According to r2SCAN, Ag3Cu2NiSn2 (Amm2) (remark: doubtful: it includes the strain energy of another functional's geometry) has a formation energy of 0.10 eV per atom.

According to MACE-MPA-0 (machine-learned potential), ordered MgS0.5Se0.5 (R-3m) has a formation energy of -1.32 eV per atom.

According to LDA, Li7Mg (P-6m2) has a formation energy of -0.03 eV per atom.

According to LDA, 1T-rhodium ditelluride (P-3m1) has a formation energy of -0.36 eV per atom.

According to LAK, InAl2Bi3 (I-4m2) (remark: doubtful: it includes the strain energy of another functional's geometry) has a formation energy of 0.02 eV per atom.

According to LAK, ordered Hf0.5Zr0.5O2 (Cmmm) (remark: doubtful: it includes the strain energy of another functional's geometry) has a formation energy of -3.85 eV per atom.

At the PET-OMat-S (machine-learned potential) level, rhombohedral silver bismuth selenide (R-3m) shows a formation energy of -0.25 eV per atom. When AgBiSe2 (P-3m1) is measured, the formation enthalpy is -94.1 kJ/mol (298 K, EMF).

At the PBEsol level, Hf2TaNbC4 (Imma) (Imma ordered phase, 46% dissimilar pairs) shows a formation energy of -0.88 eV per atom.

At the SevenNet-0 (machine-learned potential) level, Mn6SiSnC2 (P4/mmm) shows a formation energy of -0.16 eV per atom.

At the r2SCAN level, BaAuTeF (P4/nmm) (remark: doubtful: it includes the strain energy of another functional's geometry) shows a formation energy of -2.05 eV per atom.

At the LAK level, ordered Sc0.5In0.5N (C2) (remark: doubtful: it includes the strain energy of another functional's geometry) shows a formation energy of -0.99 eV per atom.

According to PBEsol, ordered PdGe0.125Si0.875 (Cm) has a formation energy of -0.61 eV per atom.